Simulation summary

formula  symmetry  system  method  remark  result
trigonal BaAl$_2$Ti$_2$O$_8$ (barium aluminum titanium oxide)  P-3  (10-11) slab, 4.1 Å thick film  HSE06 hybrid DFT  -  computed smallest direct gap 5.549 eV
triclinic HgGa$_2$Se$_3$Te  P1  neutral selenium on the mercury site, 35-atom supercell, referenced to the pure elements  DFT-LDA  doubtful: it includes the strain energy of another functional's geometry  formation energy 1.6 eV
cubic Sr$_3$PbO$_5$ (strontium lead oxide)  P-43m  -  MS1  -  computed band gap 0.8 eV
tetragonal Sc-Rh-Ni compound Sc$_3$RhNi$_2$  P4/mmm  (110) slab, 4.4 Å thick film  BEEF-vdW  doubtful  density of states within about 0.2 eV of the Fermi level 0.721 states/eV per atom
trigonal ZrPtS$_3$Te  P3m1  neutral vacant tellurium site, 24-atom supercell, referenced to the pure elements  optB86b-vdW  doubtful: it includes the strain energy of another functional's geometry  formation energy 1.7 eV
triclinic Mn$_2$CuAs$_2$O$_8$  P-1  neutral vacant oxygen site (site 2 of 4), supercell of 26 atoms  GGA-PBEsol  -  net spin moment of the cell 18 μB; largest spin moment on one atom 4.057 μB
orthorhombic TiWB$_2$ (titanium tungsten boride)  Pmc2$_1$  -  GGA-PBEsol  -  density of states within about 0.2 eV of the Fermi level 0.189 states/eV per atom; shear modulus (Hill average) 237.7 GPa; Young's modulus (Hill average) 562.9 GPa; Poisson's ratio (Hill average) 0.184; longitudinal speed of sound in a polycrystal 7.687 km/s; transverse speed of sound in a polycrystal 4.783 km/s
Pd4Cu  I4/mmm  Ag substituting for Cu, 1 in 5  vdW-DF-C09  -  density of states within about 0.4 eV of the Fermi level 1.489 states/eV per atom